Q: What does GGA-PBEsol give for monoclinic Na2YBiTe3Se [Pm] (remark: doubtful)?
A: The conduction-band effective mass is 0.19 mₑ.

Q: What does GGA-PBEsol give for rhombohedral Cu3NbS3Se [R3m]?
A: The conduction-band effective mass is 1.17 mₑ.

Task: estimate the r²SCAN+D4 result for zircon-type LuPO4 [I41/amd] (-3% uniaxial strain along [001]).
Answer: calculated E_g (direct) 7.114 eV
Measurements on unstrained LuPO4 (I41/amd) find a band gap of 8.3 eV.

Q: What does MS2 give for trigonal CaLuNi2As2 [P-3m1]?
A: The calculated energy band gap is 0.0 eV.

Q: What does GGA-PBEsol give for rhombohedral SrAu6F8 [R-3] (remark: without LO-TO splitting)?
A: The top zone-centre optical mode is 359 cm-1.

Q: What does PBEsol+DMFT give for Mn2RhB2 [Cmmm] (+1.5% shear strain between [010] and [001])?
A: The max. long-lived d moment (PM state) is 2.369 Bohr magnetons and the max. d-shell μ_inst is 2.884 Bohr magnetons.

Task: estimate the GGA-PBEsol result for tetragonal CsRbAg2Se2 [P4mm] (using the CsRbNa2Se2 cell parameters) (remark: without LO-TO splitting).
Answer: top zone-centre optical mode 114 cm-1

Task: estimate the r²SCAN result for monoclinic La2Ga2Te3Se [Pm].
Answer: formation energy -1.4 eV per atom

Q: What does DFT-LDA give for monoclinic NaCd2AlSe3S [Cm]?
A: The mean atomic volume is 25 A^3/atom.

Task: estimate the r²SCAN result for trigonal Cd2HgZnS4 [P3m1].
Answer: conduction-band effective mass 0.13 mₑ

Task: estimate the r²SCAN result for monoclinic NaCd2GaSeS3 [Cm].
Answer: ρ_calc 4.084 g/cm3, average distance from each atom to its closest neighbor 2.416 angstrom, lattice constant a 8.658 angstrom, b-axis length 8.733 angstrom, c-axis length 6.787 angstrom and conventional unit cell angle β 128.7 °

Task: estimate the r²SCAN+D3(BJ) result for hexagonal YFI2 [P63/mmc] (remark: without LO-TO splitting).
Answer: top zone-centre optical mode 300 cm-1